Crystal; Space group; Functional; Result
monoclinic YCrSnO6; No. 9; r2SCAN+U; "electron density of states mass 1.1 m_e; effective density of conduction states at 300 K 2.9e+19 per cm³; distance to the next conduction band of its spin 0.01 eV; distance to the conduction bottom of the other spin 1.28 eV; hole mass 3.4 m_e; hole density of states mass 3.4 m_e"
cubic K4PaNb3O12; No. 229; r2SCAN meta-GGA; formation energy -2.89 eV/atom